First-principles data

Ca4In2Sn5 intermetallic (P2/m) / r2SCAN / average QTAIM atomic volume of Ca 15.1 Å³ / average QTAIM atomic volume of In 31.0 Å³ / average QTAIM atomic volume of Sn 35.3 Å³